Computed values

- matlockite-type BaFBr [P4/nmm], neutral Br self-interstitial (Brᵢ), 24-atom cell: PBEsol maximum host-atom displacement 0.561 Å
- tetragonal NiAg₂Al₃ [P4/mmm], neutral H interstitial (Hᵢ), 24-atom cell: PBE maximum host-atom displacement 0.134 Å
- diamond cubic silicon, neutral Li interstitial (Liᵢ), 32-atom cell: PBE maximum host-atom displacement 0.084 Å
- hexagonal WTaN₂ [P6̄m2], neutral N self-interstitial (Nᵢ), 36-atom cell: PBEsol maximum host-atom displacement 0.673 Å
- trigonal WMoSSe₃ [P3m1], neutral Mo self-interstitial (Moᵢ), 24-atom cell: rVV10 (remark: doubtful: the cells may differ in a second way, such as a distortion that only some of them made, so their differences needn't come from the stated change) maximum host-atom displacement 1.325 Å
- trigonal HfTiTe₄ [P3̄m1], neutral H interstitial (Hᵢ), 24-atom cell: PBE+D3(BJ) maximum host-atom displacement 0.253 Å
- antifluorite sodium telluride, neutral Te self-interstitial (Teᵢ), 24-atom cell: PBE maximum host-atom displacement 1.222 Å
- cubic CeAs (cerium arsenide) [Fm3̄m], neutral O interstitial (Oᵢ), 32-atom cell: PBEsol maximum host-atom displacement 0.290 Å
- cubic Ag₃AsS₄ (silver thioarsenate) [P4̄3m], neutral Ag self-interstitial (Agᵢ), 32-atom cell: r2SCAN maximum host-atom displacement 1.338 Å
- wurtzite magnesium telluride [P6₃mc], neutral Li interstitial (Liᵢ), 36-atom cell: PBE maximum host-atom displacement 0.079 Å
- monoclinic InGaAl₂N₄ [Cm], neutral Ga self-interstitial (Gaᵢ), 32-atom cell: PBE maximum host-atom displacement 1.621 Å
- Sn3SiO8 [C2/m], neutral O vacancy (next to 1 Si), 36-atom cell: PBE maximum host-atom displacement 0.392 Å
- hexagonal Ga₂TeSe [P6̄m2], neutral H interstitial (Hᵢ), 32-atom cell: PBE+D3(BJ) maximum host-atom displacement 0.397 Å
- HfTi2N3 [P-3m1], neutral B interstitial, 24-atom cell: PBE maximum host-atom displacement 0.459 Å
- rhombohedral YIn₂AlO₆ [R3], neutral H interstitial (Hᵢ), 40-atom cell: PBEsol maximum host-atom displacement 0.216 Å
- rhombohedral antimony, neutral C interstitial (Cᵢ), 32-atom cell: PBE maximum host-atom displacement 0.677 Å